Simulation summary

According to PBEsol ΔSCF on r2SCAN+rVV10 geometries, a surface Ir atom (bonded to H and 9 Ir; 0.1 Å above the adsorbate-free surface's top heavy atom) beside the adsorbed product of the step N2H4 → NHNH2* + H* (N2H4 dissociates at a bond to H) on bare Ir(111) slab (coverage 0.98 per nm²) (remark: the product may have lower forms) has an Ir 4f7/2 core-level binding energy (CLBE, Fermi-level reference, aligned to one measured peak) of 60.53 eV and an Ir 4f7/2 relative binding energy (substrate line set to zero) of -0.28 eV.